{"compound": "S replacing Sc at the coincidence-site interface joining the (111) face of Al3Sc to the N-terminated (000-1) face of wurtzite AlN", "system": "A = 1.16 nm² per solute, coincidence lattice of 4:13 surface meshes, azimuthal rotation 13.9°, AlN strained by 3.2% and 3.2%", "method": "r²SCAN", "remark": "not checked against measurements; an idealized interface, with no sites tried inside the AlN; the conductor would break within itself first; the fracture surfaces are metastable; includes a transfer of charge that parted faces wouldn't have", "solute energy on the AlN fracture surface minus that on a substitutional site in bulk Al3Sc [eV]": -2.02}